Relaxed structures from a DFT study of these cases:
- an Al dangling bond (backed by three N) with Si in place of the Al near the interface of Si3N4 on the polar faces of Al0.25Ga0.75N
- an Al dangling bond (backed by three N) near the interface of Si3N4 on the polar faces of Al0.25Ga0.75N

They can include metastable forms and reference structures, such as a clean host or a free molecule. Learned potentials proposed many of the starting structures, and made any amorphous part.

A periodic cell (Al19Ga55H20N146Si51, charge +1, net moment 1 μB), relaxed in r2SCAN:
291
Lattice="11.4786 0 0 -0.4415 11.4701 0 -0.3003 -0.2072 23.7841" pbc="T T T"
H 7.219 10.314 0.008
N 10.192 1.201 0.457
N 0.041 6.635 0.529
N 9.168 4.411 0.665
N 6.98 1.98 0.766
N 3.831 2.718 0.821
N 0.746 3.526 0.826
N 6.085 5.029 0.756
N 2.127 8.899 0.825
N 10.561 9.678 0.792
N 4.302 11.081 0.77
N 1.636 0.417 0.937
N 3.101 5.813 0.933
N 8.301 7.374 0.911
N 5.242 8.045 0.904
N 7.454 10.422 0.985
Ga 8.73 2.504 1.214
Al 0.401 1.68 1.33
Ga 10.137 7.859 1.318
Al 9.24 10.96 1.273
Ga 6.532 0.282 1.416
Ga 3.362 0.897 1.418
Ga 5.685 3.192 1.385
Ga 2.581 4.103 1.433
Ga 10.944 4.879 1.377
Ga 7.831 5.575 1.432
Al 4.763 6.273 1.438
Ga 1.79 7.053 1.361
Al 0.836 10.184 1.387
Ga 6.984 8.634 1.535
Ga 3.9 9.333 1.487
N 0.351 1.759 3.246
N 8.776 2.529 3.219
N 9.22 10.924 3.193
N 5.661 3.326 3.349
N 10.956 4.858 3.287
N 10.1 7.846 3.282
N 0.856 10.07 3.3
N 6.526 0.21 3.368
N 3.497 0.959 3.365
N 2.584 4.061 3.381
N 7.821 5.553 3.359
N 4.824 6.333 3.365
N 1.735 7.116 3.364
N 6.946 8.616 3.446
N 3.895 9.325 3.416
Ga 1.686 0.441 3.867
Ga 10.073 1.238 3.87
Ga 6.995 2.019 3.918
Ga 0.804 3.535 3.909
Ga 9.199 4.29 3.927
Al 3.043 5.834 3.908
Ga 10.544 9.653 3.907
Ga 3.902 2.756 3.969
Al 6.086 5.061 3.963
Ga -0.034 6.615 3.976
Ga 8.331 7.346 3.965
Al 5.215 8.082 4.005
Al 2.135 8.86 3.985
Ga 7.455 10.436 3.954
Ga 4.342 11.148 4.025
N 1.705 0.452 5.844
N 10.041 1.216 5.807
N 3.003 5.851 5.843
N 6.982 1.964 5.901
N 3.895 2.752 5.923
N 0.782 3.586 5.855
N 9.251 4.302 5.889
N 6.107 5.046 5.856
N -0.033 6.569 5.936
N 8.337 7.363 5.909
N 5.191 8.134 5.891
N 2.162 8.858 5.897
N 10.537 9.658 5.873
N 7.42 10.454 5.917
N 4.368 11.135 5.986
Ga 0.349 1.749 6.435
Al 6.548 0.216 6.521
Ga 3.442 0.968 6.542
Ga 8.763 2.499 6.481
Ga 5.668 3.262 6.523
Ga 2.569 4.054 6.484
Al 10.983 4.807 6.487
Ga 7.876 5.559 6.484
Ga 4.777 6.324 6.506
Al 1.722 7.1 6.479
Ga 10.114 7.881 6.519
Ga 6.978 8.645 6.494
Al 3.893 9.371 6.516
Ga 0.832 10.16 6.529
Ga 9.212 10.924 6.51
N 6.548 0.216 8.438
N 10.997 4.795 8.403
N 7.839 5.55 8.429
N 1.733 7.097 8.379
N 6.955 8.628 8.448
N 3.928 9.332 8.416
N 3.429 0.999 8.532
N 8.773 2.499 8.451
N 5.638 3.282 8.494
N 2.627 4.01 8.472
N 4.838 6.317 8.475
N 10.115 7.918 8.473
N 0.858 10.199 8.533
N 9.226 10.918 8.49
Ga 9.206 4.313 9.027
Al 6.117 5.033 9.046
Ga -0.032 6.613 9.022
Ga 8.322 7.359 9.008
Al 5.231 8.093 9.026
Ga 10.057 1.222 9.072
Ga 6.986 1.998 9.091
Al 3.91 2.755 9.104
Ga 0.868 3.591 9.073
Ga 3.038 5.825 9.083
Ga 2.166 8.851 9.113
Ga 7.436 10.405 9.082
Ga 4.326 11.132 9.064
Al 1.791 0.402 9.207
Ga 10.57 9.692 9.192
N 0.449 1.711 9.251
N 6.14 5 10.942
N -0.006 6.619 10.949
N 8.351 7.378 10.92
N 5.214 8.094 10.916
Si 0.397 1.74 11.019
N 3.916 2.759 11.013
N 9.212 4.302 10.954
N 2.965 5.828 11.036
N 7.459 10.423 11.05
N 4.25 11.063 11.017
N 7.078 1.976 11.068
N 2.175 8.817 11.089
N 10.161 1.301 11.186
N 0.822 3.455 11.236
N 10.571 9.752 11.222
N 1.661 0.493 11.25
Ga 6.478 0.166 11.593
Al 8.811 2.588 11.62
Ga 5.698 3.232 11.638
Ga 10.959 4.865 11.564
Ga 7.868 5.621 11.588
Ga 4.792 6.273 11.557
Ga 10.103 7.886 11.603
Ga 6.992 8.598 11.563
Al 3.931 9.27 11.619
Al 1.677 7.065 11.681
Ga 3.513 0.991 11.773
Ga 2.634 4.052 11.816
Ga 9.151 10.998 11.821
Ga 0.93 10.083 11.94
H 3.79 1.159 13.347
N 6.098 0 13.417
N 8.945 2.953 13.414
N 6.983 8.291 13.448
N 10.786 5.208 13.472
N 8.075 5.778 13.502
N 5.017 6.115 13.451
N 1.395 7.148 13.548
N 9.996 7.824 13.494
N 4.057 8.694 13.561
N 5.587 3.147 13.722
N 2.97 4.286 13.665
N 9.027 -0.011 13.823
N 1.572 9.819 13.833
H -0.022 4.538 13.887
H 6.558 3.388 13.952
Si 9.141 4.577 13.961
Si 8.397 7.425 14.011
Si 5.493 7.624 14.046
H 4.257 9.626 13.964
Si -0.213 6.848 14.126
Si 4.573 4.663 14.218
H 0.478 2.611 14.343
Si 2.388 8.331 14.329
Si 5.584 1.334 14.441
H 9.312 10.963 14.398
Si 6.951 11.177 14.491
Si 8.821 1.725 14.588
N 0.554 3.391 14.985
N 7.246 1.379 15.146
Si 2.182 3.906 15.121
Si 0.889 10.598 15.121
N 1.497 0.816 15.323
N 10.665 10.636 15.544
N 9.199 4.323 15.624
N 3.365 2.733 15.697
N 8.466 7.864 15.714
N 4.643 0.452 15.762
N 10.1 1.836 15.76
N 5.687 7.653 15.755
N 6.581 10.173 15.79
N 4.712 4.831 15.946
N -0.381 6.799 15.872
Si 10.617 3.457 16.032
N 2.801 8.046 16.013
Si 3.006 1.173 16.125
Si -0.115 0.797 16.151
H 9.052 5.112 16.242
N 1.949 5.257 16.238
Si 7.033 8.586 16.302
Si 4.534 3.337 16.837
Si 9.805 7.587 16.756
Si 4.37 7.926 16.753
N 1.295 10.049 16.758
Si 5.263 10.862 16.783
H 6.424 2.065 16.926
Si 0.502 5.755 17.009
Si 3.443 5.392 17.054
Si -0.362 10.194 17.168
N 4.243 9.572 17.387
N 11.086 4.206 17.466
Si 2.51 9.169 17.46
N 5.689 2.357 17.575
H 6.813 6.043 17.686
N 2.566 1.353 17.767
N 10.306 8.912 17.802
N -0.15 0.314 17.864
N 9.399 6.429 17.939
N 6.848 0.119 18.03
N 3.483 3.999 18.044
N 4.053 6.698 17.951
N 7.083 8.764 18.01
H 2.05 0.603 18.2
N 0.607 6.746 18.441
H 8.72 2.143 18.545
Si 7.926 5.989 18.647
Si 7.367 10.358 18.737
Si 2.661 2.727 18.784
Si 10.06 3.884 18.907
Si 5.905 1.274 19.009
N 9.642 2.205 18.968
N 8.354 4.424 19.191
Si 10.567 6.51 19.226
N 2.102 8.849 19.188
Si 10.353 0.684 19.281
N 8.974 10.669 19.358
Si 10.105 9.294 19.506
Si 6.499 8.121 19.575
Si 4.273 6.275 19.677
N 4.972 -0.071 19.804
N 1.295 3.025 19.818
Si 1.605 7.266 19.796
N 10.93 4.975 19.928
N 3.815 2.292 19.956
N 5.422 4.9 20.006
N 2.564 5.857 20.125
N 7.496 6.857 20.099
N 4.89 7.921 20.124
N 6.398 2.474 20.224
N 9.897 7.767 20.171
N 6.636 9.751 20.173
Si 7.106 4.043 20.289
N 2.136 0.318 20.352
Si 1.713 10.063 20.437
Si 1.126 4.652 20.465
N -0.033 9.888 20.456
Si 3.769 0.737 20.644
Si 4.889 3.367 20.599
Si 4.777 9.732 20.656
Si 1.122 1.594 20.903
N 10.982 0.934 20.992
H -0.392 10.703 20.971
Si 8.691 7.37 21.323
N 0.706 7.369 21.41
H 0.165 8.234 21.371
N 3.132 9.877 21.528
Si 7.258 10.093 21.771
N 8.361 0.284 22.003
N 7.342 4.323 22.025
N 0.774 4.83 22.177
N 9.546 6.028 22.21
N 8.204 8.745 22.173
H 7.555 0.831 22.33
N 4.066 0.942 22.322
N 4.499 3.649 22.253
N 5.526 10.146 22.259
Si 9.799 1.258 22.365
N 1.662 2.294 22.389
N 10.103 3.038 22.366
H 5.464 6.143 22.382
Si -0.163 6.243 22.494
Si 8.952 4.407 22.676
Si 5.757 4.753 22.785
Si 4.046 10.829 22.805
Si 3.419 2.414 22.886
Si 0.365 3.351 22.887
H 1.91 8.668 23.588
H 10.211 9.436 23.552
H 7.942 7.331 23.685
H 4.971 7.897 23.667

A periodic cell (Al19Ga55H20N146Si51), relaxed in r2SCAN:
291
Lattice="11.4786 0 0 -0.4415 11.4701 0 -0.3003 -0.2072 23.7841" pbc="T T T"
H 7.272 10.319 0.015
N 10.196 1.201 0.471
N 0.042 6.632 0.535
N 9.174 4.409 0.676
N 6.99 1.981 0.778
N 3.832 2.716 0.83
N 0.75 3.523 0.834
N 6.09 5.028 0.763
N 2.126 8.9 0.835
N 10.563 9.682 0.814
N 4.304 11.08 0.773
N 1.636 0.418 0.94
N 3.102 5.807 0.939
N 8.304 7.373 0.914
N 5.244 8.044 0.906
N 7.468 10.424 1
Ga 8.741 2.499 1.237
Al 0.405 1.68 1.349
Ga 10.141 7.859 1.327
Al 9.25 10.969 1.307
Ga 6.536 0.279 1.42
Ga 3.36 0.895 1.432
Ga 5.688 3.19 1.393
Ga 10.951 4.874 1.394
Ga 7.835 5.574 1.44
Al 4.764 6.271 1.445
Ga 1.792 7.05 1.369
Al 0.84 10.189 1.406
Ga 2.58 4.099 1.45
Ga 6.987 8.634 1.539
Ga 3.902 9.332 1.492
N 8.79 2.517 3.246
N 9.228 10.938 3.225
N 0.358 1.757 3.264
N 10.965 4.849 3.305
N 10.103 7.845 3.288
N 0.861 10.077 3.317
N 6.528 0.208 3.368
N 3.493 0.957 3.378
N 5.663 3.323 3.353
N 2.578 4.059 3.398
N 7.826 5.55 3.364
N 4.825 6.331 3.368
N 1.737 7.115 3.367
N 6.949 8.616 3.448
N 3.898 9.323 3.417
Ga 1.686 0.446 3.91
Ga 10.097 1.243 3.933
Ga 6.999 2.016 3.929
Ga 9.202 4.288 3.947
Al 3.043 5.832 3.921
Ga 10.548 9.652 3.927
Ga 3.904 2.756 3.983
Ga 0.806 3.522 3.957
Al 6.088 5.059 3.971
Ga -0.032 6.612 3.987
Ga 8.333 7.345 3.973
Al 5.217 8.081 4.011
Al 2.137 8.858 3.993
Ga 7.457 10.437 3.967
Ga 4.345 11.146 4.031
N 3 5.847 5.847
N 1.696 0.462 5.882
N 10.096 1.229 5.884
N 6.991 1.96 5.902
N 3.897 2.753 5.926
N 0.777 3.549 5.91
N 9.253 4.301 5.897
N 6.107 5.045 5.857
N -0.029 6.562 5.938
N 8.337 7.363 5.911
N 5.193 8.133 5.892
N 2.164 8.856 5.896
N 10.537 9.656 5.88
N 7.425 10.459 5.921
N 4.37 11.133 5.984
Al 6.548 0.216 6.532
Ga 0.386 1.741 6.537
Ga 8.766 2.5 6.514
Ga 5.672 3.261 6.532
Ga 2.571 4.053 6.519
Al 10.984 4.804 6.516
Ga 7.875 5.559 6.495
Ga 4.775 6.322 6.517
Al 1.722 7.099 6.49
Ga 10.115 7.877 6.531
Ga 6.979 8.647 6.504
Al 3.894 9.369 6.523
Ga 0.833 10.151 6.549
Ga 9.214 10.923 6.545
Ga 3.452 0.967 6.561
N 6.536 0.218 8.437
N 10.994 4.79 8.412
N 7.829 5.555 8.431
N 1.727 7.101 8.381
N 6.948 8.632 8.45
N 3.922 9.334 8.414
N 3.417 1.006 8.527
N 0.42 1.705 8.494
N 8.77 2.5 8.46
N 5.637 3.284 8.492
N 2.613 4.007 8.481
N 4.829 6.318 8.477
N 10.11 7.913 8.474
N 0.847 10.204 8.526
N 9.219 10.927 8.502
Ga 9.204 4.314 9.027
Al 6.109 5.035 9.049
Ga -0.036 6.599 9.024
Ga 8.317 7.362 9.013
Al 5.223 8.095 9.03
Ga 10.12 1.247 9.121
Ga 6.991 1.999 9.091
Al 3.902 2.759 9.101
Ga 0.839 3.501 9.123
Ga 3.019 5.814 9.088
Ga 2.152 8.866 9.113
Ga 7.434 10.416 9.086
Ga 4.304 11.14 9.065
Al 1.701 0.477 9.166
Ga 10.562 9.696 9.19
N 6.131 5.003 10.943
N -0.014 6.624 10.948
N 8.343 7.383 10.922
N 5.209 8.094 10.917
N 3.913 2.765 11.002
N 9.199 4.313 10.951
N 2.956 5.832 11.037
N 4.247 11.061 11.008
N 1.625 0.521 11.106
N 10.175 1.324 11.086
N 7.065 1.978 11.063
N 0.805 3.419 11.125
N 2.17 8.82 11.082
N 7.447 10.428 11.05
N 10.56 9.749 11.209
Ga 10.975 4.844 11.528
Ga 6.463 0.171 11.588
Al 8.814 2.582 11.584
Ga 5.684 3.228 11.629
Ga 7.863 5.622 11.581
Ga 4.78 6.271 11.554
Ga 10.101 7.892 11.6
Ga 6.987 8.605 11.562
Al 3.922 9.275 11.608
Ga 3.459 0.985 11.72
Al 1.668 7.072 11.675
Ga 2.6 4.038 11.785
Ga 9.158 11.035 11.773
Si 0.369 1.717 11.89
Ga 0.928 10.133 11.88
H 3.704 1.123 13.294
N 6.087 0.01 13.418
N 8.927 2.949 13.389
N 10.792 5.197 13.45
N 6.977 8.285 13.448
N 8.072 5.774 13.496
N 5.003 6.111 13.45
N 1.391 7.152 13.545
N 9.991 7.817 13.492
N 4.054 8.696 13.555
N 5.573 3.141 13.723
N 2.949 4.276 13.652
N 9.018 -0.002 13.801
N 1.57 9.833 13.811
H 6.546 3.391 13.942
H -0.021 4.53 13.877
Si 9.143 4.568 13.935
Si 8.393 7.418 14.004
Si 5.486 7.62 14.039
H 4.257 9.63 13.951
Si -0.216 6.839 14.113
H 0.439 2.659 14.234
Si 4.551 4.657 14.207
Si 2.379 8.344 14.313
Si 5.6 1.343 14.448
H 9.316 10.976 14.358
Si 6.95 11.182 14.481
Si 8.831 1.723 14.566
N 0.544 3.371 14.983
N 7.253 1.383 15.145
Si 2.163 3.888 15.109
Si 0.886 10.605 15.102
N 1.515 0.806 15.367
N 10.661 10.645 15.528
N 9.202 4.321 15.601
N 3.365 2.734 15.7
N 8.461 7.858 15.711
N 4.651 0.461 15.766
N 10.084 1.833 15.768
N 5.684 7.654 15.752
N 6.582 10.175 15.784
N 4.704 4.834 15.939
N -0.387 6.79 15.865
Si 10.616 3.451 16.016
N 2.8 8.044 16.002
Si -0.108 0.808 16.127
Si 3.014 1.174 16.136
H 9.05 5.113 16.211
N 1.943 5.246 16.236
Si 7.031 8.588 16.293
Si 9.802 7.583 16.746
Si 4.364 7.926 16.744
N 1.278 10.022 16.744
Si 4.532 3.342 16.833
Si 5.262 10.862 16.775
H 6.419 2.065 16.923
Si 3.435 5.391 17.045
Si 0.496 5.747 16.999
Si -0.372 10.198 17.148
Si 2.502 9.164 17.447
N 4.238 9.573 17.382
N 11.073 4.202 17.46
N 5.691 2.365 17.577
H 6.807 6.044 17.688
N 2.586 1.349 17.785
N 10.296 8.914 17.791
N -0.15 0.315 17.857
N 9.395 6.431 17.937
N 4.046 6.698 17.946
N 6.849 0.119 18.029
N 3.486 4.002 18.048
N 7.079 8.766 18.006
H 2.02 0.616 18.185
N 0.603 6.742 18.436
H 8.747 2.134 18.489
Si 7.924 5.989 18.644
Si 7.367 10.359 18.733
Si 2.664 2.73 18.788
Si 10.059 3.882 18.9
Si 5.912 1.276 19.006
N 9.638 2.202 18.976
N 8.351 4.425 19.191
Si 10.564 6.508 19.221
N 2.102 8.847 19.185
Si 10.357 0.682 19.273
N 8.974 10.669 19.359
Si 10.107 9.294 19.494
Si 6.497 8.123 19.569
Si 4.269 6.275 19.669
N 4.974 -0.063 19.808
N 1.291 3.024 19.819
Si 1.602 7.265 19.789
N 10.925 4.974 19.927
N 3.804 2.304 19.977
N 5.421 4.903 20.013
N 2.56 5.857 20.125
N 7.496 6.86 20.098
N 4.889 7.922 20.12
N 6.395 2.476 20.227
N 9.898 7.768 20.168
N 6.635 9.752 20.171
Si 7.107 4.043 20.29
N 2.137 0.318 20.363
N -0.032 9.887 20.45
Si 1.714 10.062 20.432
Si 1.12 4.651 20.465
Si 3.769 0.742 20.648
Si 4.89 3.371 20.607
Si 4.777 9.735 20.654
Si 1.122 1.595 20.906
N 10.982 0.935 20.995
H -0.392 10.699 20.967
Si 8.693 7.372 21.319
N 0.703 7.368 21.411
H 0.161 8.231 21.369
N 3.134 9.876 21.528
Si 7.257 10.093 21.77
N 8.363 0.282 22.012
N 7.346 4.321 22.03
N 0.771 4.828 22.179
N 9.545 6.029 22.213
N 8.205 8.746 22.173
H 7.558 0.829 22.343
N 4.068 0.942 22.327
N 4.505 3.648 22.264
N 5.527 10.146 22.259
Si 9.803 1.256 22.37
N 1.664 2.295 22.392
N 10.105 3.036 22.375
H 5.472 6.142 22.39
Si -0.164 6.242 22.497
Si 8.956 4.405 22.684
Si 5.763 4.752 22.793
Si 4.046 10.827 22.807
Si 3.42 2.414 22.893
Si 0.367 3.35 22.894
H 1.903 8.673 23.597
H 10.211 9.45 23.573
H 7.947 7.326 23.687
H 4.974 7.896 23.669

A periodic cell (Al19Ga55H20N146Si51, charge -2), relaxed in r2SCAN:
291
Lattice="11.4786 0 0 -0.4415 11.4701 0 -0.3003 -0.2072 23.7841" pbc="T T T"
H 7.242 10.335 0.012
N 10.193 1.192 0.47
N 0.041 6.622 0.531
N 9.169 4.399 0.672
N 6.984 1.976 0.764
N 3.828 2.71 0.821
N 0.746 3.514 0.829
N 6.088 5.022 0.752
N 2.12 8.896 0.823
N 10.557 9.676 0.804
N 4.3 11.074 0.773
N 1.63 0.413 0.926
N 3.1 5.805 0.916
N 8.3 7.368 0.906
N 5.239 8.039 0.892
N 7.46 10.422 0.993
Ga 8.733 2.494 1.238
Al 0.4 1.673 1.349
Ga 10.137 7.853 1.322
Al 9.243 10.963 1.303
Ga 6.529 0.279 1.424
Ga 3.353 0.891 1.427
Ga 5.684 3.186 1.388
Ga 2.578 4.098 1.441
Ga 10.947 4.867 1.39
Ga 7.831 5.569 1.435
Al 4.76 6.266 1.435
Ga 1.79 7.045 1.363
Al 0.834 10.186 1.399
Ga 6.982 8.631 1.531
Ga 3.896 9.327 1.486
N 8.782 2.521 3.235
N 9.22 10.94 3.214
N 0.352 1.758 3.256
N 5.657 3.328 3.339
N 10.957 4.852 3.295
N 10.098 7.846 3.277
N 0.855 10.078 3.304
N 6.521 0.213 3.361
N 3.485 0.96 3.365
N 2.573 4.064 3.382
N 7.819 5.553 3.354
N 4.817 6.334 3.353
N 1.731 7.115 3.352
N 6.941 8.619 3.434
N 3.891 9.325 3.405
Ga 1.68 0.448 3.914
Ga 10.087 1.246 3.931
Ga 6.99 2.022 3.933
Ga 9.196 4.291 3.947
Al 3.036 5.834 3.923
Ga 10.541 9.655 3.925
Ga 3.897 2.76 3.982
Ga 0.801 3.526 3.954
Al 6.08 5.063 3.969
Ga -0.038 6.614 3.986
Ga 8.326 7.35 3.972
Al 5.21 8.085 4.006
Al 2.131 8.86 3.987
Ga 7.449 10.44 3.968
Ga 4.336 11.151 4.031
N 6.098 5.058 5.846
N 2.989 5.857 5.836
N 1.687 0.471 5.869
N 10.08 1.24 5.87
N 6.98 1.974 5.888
N 3.89 2.764 5.911
N 0.769 3.565 5.893
N 9.246 4.311 5.887
N -0.037 6.572 5.928
N 8.329 7.376 5.899
N 5.186 8.147 5.876
N 2.158 8.862 5.878
N 10.527 9.664 5.867
N 7.416 10.47 5.91
N 4.362 11.144 5.969
Al 6.539 0.231 6.535
Ga 0.372 1.756 6.529
Ga 8.751 2.51 6.524
Ga 5.66 3.272 6.546
Ga 2.565 4.06 6.53
Al 10.976 4.815 6.521
Ga 7.868 5.572 6.496
Ga 4.764 6.34 6.519
Al 1.715 7.109 6.496
Ga 10.107 7.888 6.538
Ga 6.968 8.66 6.511
Al 3.885 9.382 6.523
Ga 0.826 10.157 6.547
Ga 9.206 10.933 6.549
Ga 3.444 0.981 6.574
N 6.533 0.247 8.419
N 10.981 4.808 8.407
N 7.826 5.579 8.418
N 1.716 7.116 8.377
N 6.938 8.652 8.444
N 3.908 9.352 8.396
N 3.402 1.025 8.512
N 0.397 1.733 8.459
N 8.749 2.52 8.457
N 5.628 3.308 8.485
N 2.605 4.018 8.473
N 4.812 6.351 8.458
N 10.1 7.929 8.47
N 0.839 10.208 8.498
N 9.213 10.942 8.49
Ga 9.19 4.329 9.036
Al 6.095 5.07 9.042
Ga -0.045 6.615 9.034
Ga 8.307 7.385 9.026
Al 5.208 8.129 9.042
Ga 10.108 1.267 9.124
Ga 6.966 2.018 9.13
Ga 0.835 3.513 9.131
Ga 3.011 5.824 9.1
Ga 2.149 8.886 9.121
Ga 7.42 10.446 9.095
Ga 4.295 11.169 9.094
Al 1.675 0.496 9.15
Al 3.895 2.768 9.153
Ga 10.56 9.717 9.203
N 6.129 5.1 10.896
N 8.34 7.415 10.931
N 5.203 8.141 10.922
N 1.449 0.513 10.997
N 3.922 2.819 11.011
N 9.183 4.331 10.958
N 2.944 5.857 11.03
N -0.021 6.637 10.954
N 7.451 10.454 11.038
N 4.282 11.067 10.98
N 10.12 1.347 11.071
N 7.032 2.004 11.091
N 0.791 3.43 11.116
N 2.165 8.849 11.086
N 10.548 9.744 11.205
Ga 10.974 4.845 11.525
Ga 6.43 0.181 11.619
Al 8.775 2.594 11.596
Ga 7.842 5.651 11.57
Ga 4.768 6.328 11.556
Ga 10.098 7.907 11.612
Ga 6.981 8.647 11.57
Al 3.925 9.346 11.616
Ga 5.661 3.324 11.687
Al 1.67 7.092 11.675
Si 0.35 1.689 11.849
Ga 2.622 4.028 11.793
Ga 9.159 11.047 11.754
Ga 0.932 10.197 11.863
Ga 3.345 0.989 12.075
N 8.952 2.932 13.402
N 5.703 11.18 13.439
N 5.753 3.709 13.545
N 10.798 5.193 13.451
N 8.082 5.781 13.492
N 4.851 6.331 13.456
N 1.402 7.14 13.55
N 9.998 7.815 13.511
N 7.004 8.34 13.475
N 4.025 8.82 13.584
H 6.645 4.171 13.706
N 2.962 4.315 13.661
N 9.068 -0.045 13.791
H 4.603 1.798 13.784
N 1.497 9.792 13.837
H -0.012 4.521 13.866
Si 9.147 4.557 13.928
H 4.176 9.779 13.934
Si 8.396 7.418 14.01
Si 5.455 7.761 14.045
Si 4.58 4.795 14.147
Si -0.203 6.831 14.112
H 0.446 2.634 14.216
Si 2.376 8.35 14.312
H 9.393 10.964 14.33
Si 5.562 0.994 14.489
Si 8.798 1.681 14.547
Si 7.028 11.031 14.478
N 0.559 3.339 14.976
N 7.233 1.26 15.092
Si 2.196 3.85 15.09
Si 0.869 10.581 15.127
N 1.499 0.776 15.414
N 9.217 4.32 15.597
N 10.649 10.617 15.573
N 3.367 2.678 15.707
N 8.472 7.815 15.734
N 10.06 1.807 15.776
N 5.685 7.651 15.764
N 4.625 0.27 15.861
N 4.681 4.843 15.923
N -0.371 6.77 15.876
N 6.644 10.127 15.866
Si 10.62 3.423 15.992
N 2.808 8.037 16.015
Si -0.126 0.788 16.144
Si 3.024 1.119 16.156
H 9.089 5.118 16.203
N 1.942 5.199 16.256
Si 7.048 8.532 16.333
Si 4.56 3.319 16.767
Si 9.822 7.559 16.754
Si 4.366 7.875 16.763
N 1.285 10.003 16.782
Si 5.271 10.761 16.839
H 6.402 1.976 16.866
Si 3.439 5.346 17.047
Si 0.502 5.708 16.998
Si -0.363 10.18 17.18
N 5.703 2.316 17.537
N 11.065 4.165 17.456
Si 2.514 9.13 17.46
N 4.267 9.479 17.483
H 6.807 6.027 17.702
N 2.6 1.302 17.809
N 10.31 8.887 17.816
N -0.156 0.295 17.888
N 9.402 6.409 17.949
N 3.528 3.955 18.041
N 4.038 6.654 17.964
N 7.104 8.708 18.049
N 6.864 0.073 18.062
H 2.007 0.587 18.198
H 8.765 2.096 18.449
N 0.607 6.703 18.449
Si 7.931 5.969 18.649
Si 2.68 2.702 18.772
Si 7.381 10.313 18.755
Si 10.056 3.85 18.889
Si 5.923 1.252 18.985
N 9.62 2.171 18.997
N 8.349 4.4 19.186
Si 10.569 6.475 19.227
N 2.095 8.813 19.21
Si 10.35 0.655 19.289
N 8.979 10.632 19.393
Si 10.117 9.262 19.513
Si 6.497 8.081 19.598
Si 4.265 6.243 19.672
N 4.976 -0.083 19.815
N 1.294 2.997 19.808
Si 1.604 7.231 19.795
N 10.919 4.936 19.929
N 3.787 2.287 20
N 5.426 4.881 20.022
N 2.559 5.819 20.137
N 7.501 6.82 20.121
N 6.388 2.456 20.212
N 9.907 7.734 20.183
N 4.89 7.881 20.151
N 6.632 9.715 20.191
Si 7.105 4.02 20.281
N 2.137 0.286 20.38
Si 1.715 10.031 20.447
Si 1.119 4.619 20.457
N -0.031 9.857 20.485
Si 3.769 0.723 20.647
Si 4.888 3.348 20.6
Si 4.78 9.712 20.658
Si 1.126 1.574 20.899
N 10.983 0.915 21.006
H -0.389 10.678 20.987
Si 8.698 7.342 21.327
N 0.71 7.34 21.423
H 0.175 8.208 21.382
N 3.139 9.85 21.542
Si 7.261 10.064 21.78
N 8.366 0.256 22.021
N 7.347 4.292 22.026
N 0.769 4.804 22.175
N 9.547 6.002 22.218
N 8.21 8.717 22.182
N 4.069 0.924 22.329
N 4.51 3.63 22.261
N 5.53 10.127 22.271
H 7.563 0.797 22.365
Si 9.805 1.237 22.374
N 1.663 2.278 22.388
N 10.102 3.016 22.376
H 5.48 6.126 22.378
Si -0.161 6.219 22.498
Si 8.954 4.382 22.682
Si 5.765 4.735 22.782
Si 4.049 10.812 22.809
Si 3.42 2.399 22.885
Si 0.366 3.329 22.89
H 1.899 8.668 23.586
H 10.202 9.443 23.564
H 7.943 7.329 23.68
H 4.968 7.896 23.656
